With transition-state theory on r²SCAN+rVV10, we obtain for a single Co atom adsorbed at an A-type, square-microfaceted step of Os(0001) (remark: this method missed its lab check on barriers) a terrace site-to-site jump frequency per path at 25 °C of 2.8e+08 s⁻¹, a terrace site-to-site jump frequency per path at 100 °C of 1.8e+09 s⁻¹, a terrace site-to-site jump frequency per path at 250 °C of 1.5e+10 s⁻¹ and a terrace site-to-site jump frequency per path at 400 °C of 5e+10 s⁻¹. With transition-state theory on PBEsol with r²SCAN+rVV10's prefactor, we obtain for a single In adatom at a close-packed step of Mo(110) (remark: the same calculation in r2SCAN+rVV10 missed its lab check on barriers) a terrace site-to-site jump frequency per path at 25 °C of 8.1e+07 s⁻¹, a terrace site-to-site jump frequency per path at 100 °C of 6.1e+08 s⁻¹, a terrace site-to-site jump frequency per path at 250 °C of 6.1e+09 s⁻¹ and a terrace site-to-site jump frequency per path at 400 °C of 2.2e+10 s⁻¹. With transition-state theory on RPBE with r²SCAN+rVV10's prefactor, we obtain for a single Sb adatom at an A step (with a square microfacet) of Zn(0001) (remark: the same calculation in r2SCAN+rVV10 missed its lab check on barriers; only a scale, as the barrier is under 3 kT) a terrace site-to-site jump frequency per path at 250 °C of 1.1e+11 s⁻¹ and a terrace site-to-site jump frequency per path at 400 °C of 2.1e+11 s⁻¹. Calculations on a single Sn adatom at an A step (with a square microfacet) of Hf(0001) with transition-state theory on PBEsol (remark: the same calculation in r2SCAN+rVV10 missed its lab check on barriers) yield a terrace site-to-site jump frequency per path at 25 °C of 4.6e+09 s⁻¹, a terrace site-to-site jump frequency per path at 100 °C of 1.5e+10 s⁻¹ and a terrace site-to-site jump frequency per path at 250 °C of 5.9e+10 s⁻¹. Calculations on a single Ag atom adsorbed at an A-type, square-microfaceted step of Zr(0001) with transition-state theory on PBEsol (remark: the same calculation in r2SCAN+rVV10 missed its lab check on barriers; only a scale, as the barrier is under 3 kT) yield a terrace site-to-site jump frequency per path at 100 °C of 9e+10 s⁻¹, a terrace site-to-site jump frequency per path at 250 °C of 2e+11 s⁻¹ and a terrace site-to-site jump frequency per path at 400 °C of 3e+11 s⁻¹. Calculations on a single Ti atom adsorbed at the B step edge (triangular microfacet) of Au(111) with transition-state theory on RPBE with r²SCAN+rVV10's prefactor (remark: the same calculation in r2SCAN+rVV10 missed its lab check on barriers; the adatom is metastable, as it's lower once it enters or rearranges the surface) yield a terrace site-to-site jump frequency per path at 25 °C of 2.7e+10 s⁻¹ and a terrace site-to-site jump frequency per path at 100 °C of 7e+10 s⁻¹. With transition-state theory on PBEsol with r²SCAN+rVV10's prefactor, we obtain for a single Bi adatom at a close-packed step of Cu(100) (remark: the same calculation in r2SCAN+rVV10 missed its lab check on barriers) a terrace site-to-site jump frequency per path at 25 °C of 880 s⁻¹, a terrace site-to-site jump frequency per path at 100 °C of 65000 s⁻¹, a terrace site-to-site jump frequency per path at 250 °C of 8.6e+06 s⁻¹ and a terrace site-to-site jump frequency per path at 400 °C of 1.3e+08 s⁻¹. With transition-state theory on PBEsol with r²SCAN+rVV10's prefactor, we obtain for a single Nb adatom at a close-packed step on the W(110) surface (remark: the same calculation in r2SCAN+rVV10 missed its lab check on barriers) a terrace site-to-site jump frequency per path at 25 °C of 4.1 s⁻¹, a terrace site-to-site jump frequency per path at 100 °C of 890 s⁻¹, a terrace site-to-site jump frequency per path at 250 °C of 410000 s⁻¹ and a terrace site-to-site jump frequency per path at 400 °C of 1.2e+07 s⁻¹. With transition-state theory on PBEsol with r²SCAN+rVV10's prefactor, we obtain for a single Pt atom adsorbed at the B step edge (triangular microfacet) of Mg(0001) (remark: the same calculation in r2SCAN+rVV10 missed its lab check on barriers; the adatom is metastable, as it's lower once it enters or rearranges the surface; the prefactor is assumed, and may be tenfold off) a terrace site-to-site jump frequency per path at 25 °C of 9.9e+07 s⁻¹, a terrace site-to-site jump frequency per path at 100 °C of 7.2e+08 s⁻¹, a terrace site-to-site jump frequency per path at 250 °C of 6.9e+09 s⁻¹ and a terrace site-to-site jump frequency per path at 400 °C of 2.4e+10 s⁻¹.